Computed values

Within CCSD(T)//ωB97X-D3(BJ), the gas-phase ligand exchange NbF5 + SiCl4 → NbClF4 + SiCl3F (remark: not checked against measurements; its basis overbinds saddles with such heavy atoms, so the barrier is probably too low) is found to have a ΔH‡(298 K) relative to separated reactants on the singlet surface of 58.5 kJ/mol. the gas-phase reaction TiH(OEt)3 → Ti(OEt)2 + EtOH was studied in ωB97M(2)//PBE0-D3(BJ) (remark: not checked against measurements; the saddle lies below the separated products; the program warned about an electronic state; the products need a change of spin), where its enthalpy of activation, ΔH‡, at T = 298 K for one step equals 238.9 kJ/mol.